| Crystal | Symmetry | System | Method | Remark | Activation energy for Os-vacancy-mediated diffusion at equilibrium under Os-rich conditions, referenced to the most stable site [eV] | Activation energy for Al-vacancy-mediated diffusion at equilibrium under Os-rich conditions, referenced to the most stable site [eV] | Activation energy for Os-vacancy-mediated diffusion at equilibrium under Al-rich conditions, referenced to the most stable site [eV] | Activation energy for Al-vacancy-mediated diffusion at equilibrium under Al-rich conditions, referenced to the most stable site [eV] |
|---|---|---|---|---|---|---|---|---|
| OsAl | Pm-3m, No. 221 | Au in solid solution, element-rich limits at μ_i = μ_i(pure element) or where a vacancy formation energy reaches zero, other compounds neglected | r2SCAN | this method missed its lab check; this route is in doubt | 4.34 | 8.30 | 3.45 | 10.96 |